compound & space group & case & functional & result \\
\hline
(100)-oriented Gd$_2$O$_5$Zr surface & Cmcm, orthorhombic & top layer Gd2O5Zr, then Gd2O5Zr & r2SCAN meta-GGA & moment within spheres of topmost atoms (Gd) 6.81 μB \\
(10$\bar{1}$1)-oriented CuNi surface & P6$_3$/mmc, hexagonal & top layer half a plane of Cu, then Ni & r2SCAN meta-GGA & moment within spheres of topmost atoms (Ni) 0.68 μB \\